Q: What does PBEsol give for hexagonal Nb2AuC (space group No. 194)?
A: The D(E) averaged from about 0.2 eV below to about 0.2 eV above EF is 0.514 states/eV per atom, the Hill shear modulus is 84.09 GPa, the Hill Young's modulus EH is 223.0 GPa, the elastic stiffness constant C11 is 332.4 GPa, the elastic stiffness constant C12 is 135.0 GPa and the elastic stiffness constant C13 is 162.6 GPa.

Task: estimate the LDA result for rhombohedral Cu3S2Se (space group No. 160).
Answer: D(E) averaged from about 0.2 eV below to about 0.2 eV above EF 0.719 states/eV per atom

Q: What does r2SCAN give for rhombohedral CuInAu2Sn2 (space group No. 160)?
A: The D(E) averaged from about 0.2 eV below to about 0.2 eV above EF is 0.312 states/eV per atom, the free-carrier plasma energy averaged over all directions is 6.427 eV, the free-carrier plasma energy in the ab plane is 6.506 eV, the c-axis Drude plasma frequency is 6.264 eV, the product of resistivity and electron mean free path, averaged over directions is 13.30 10⁻¹⁶ Ω m² and the in-plane ρ0 × λ (⊥ c) is 12.91 10⁻¹⁶ Ω m².

Q: What does LDA (VWN) give for trigonal Ti3Zn2Ga (space group No. 164)?
A: The D(E) averaged from about 0.2 eV below to about 0.2 eV above EF is 0.959 states/eV per atom.

Q: What does TASK give for monoclinic Al4NPSb2 (space group No. 6)?
A: The D(E) averaged from about 0.2 eV below to about 0.2 eV above EF is 0.057 states/eV per atom.

Q: What does HSE06 give for Y2Zn2Al4SiGe (space group Amm2)?
A: The D(E) averaged from about 0.2 eV below to about 0.2 eV above EF is 0.423 states/eV per atom.

Q: What does revTPSS give for Y3GaSe2 (space group Immm) (+2% biaxial strain in the (001) plane, other dimensions held)?
A: The D(E) averaged from about 0.2 eV below to about 0.2 eV above EF is 0.245 states/eV per atom.

Task: estimate the TM result for cubic FeTaF6 (space group No. 225) (+2% uniaxial strain along [001]).
Answer: D(E) averaged from about 0.2 eV below to about 0.2 eV above EF 0.582 states/eV per atom, spin polarisation near the Fermi level -100 % and largest single-site spin moment (m_max) 3.436 μB

Task: estimate the r2SCAN+SOC result for rhombohedral BaRhAu2 (space group No. 166) (on the lattice of BaRhCu2).
Answer: D(E) averaged from about 0.2 eV below to about 0.2 eV above EF 0.678 states/eV per atom and mean Fermi speed 3.872 10⁵ m/s

Q: What does PBEsol+SOC give for cubic Mn2CoGe (space group No. 216) (+0.75% uniaxial strain along [001]) (remark: doubtful)?
A: The D(E) averaged from about 0.2 eV below to about 0.2 eV above EF is 1.050 states/eV per atom, the largest single-site spin moment (m_max) is 3.131 μB and the maximum absolute m_orb over all atomic sites is 0.054 μB.

Task: estimate the TM result for epsilon-Cu3Sn (space group No. 59) (-1.2% biaxial strain in the (010) plane).
Answer: D(E) averaged from about 0.2 eV below to about 0.2 eV above EF 0.261 states/eV per atom

Task: estimate the WC result for orthorhombic NiSi2 (space group No. 58) (on the lattice of PtSi2).
Answer: D(E) averaged from about 0.2 eV below to about 0.2 eV above EF 0.415 states/eV per atom

Task: estimate the rVV10 result for rhombohedral Cr3N2 (space group No. 166).
Answer: D(E) averaged from about 0.2 eV below to about 0.2 eV above EF 0.795 states/eV per atom

Task: estimate the rSCAN result for Mn2C (space group I4/mcm).
Answer: D(E) averaged from about 0.2 eV below to about 0.2 eV above EF 0.584 states/eV per atom, spin polarisation near the Fermi level 16.82 % and largest single-site spin moment (m_max) 2.691 μB

Q: What does r2SCAN give for trigonal Nb2Ru4Mo3 (space group No. 164)?
A: The D(E) averaged from about 0.2 eV below to about 0.2 eV above EF is 0.941 states/eV per atom.

Q: What does r2SCAN give for cubic Hf2RuCu (space group No. 225) (-1.6% uniaxial strain along [110])?
A: The D(E) averaged from about 0.2 eV below to about 0.2 eV above EF is 0.667 states/eV per atom, the mean Fermi speed is 3.835 10⁵ m/s, the strain energy is 1.885 meV/atom and the σ_uniaxial (tensile > 0) is -2.293 GPa.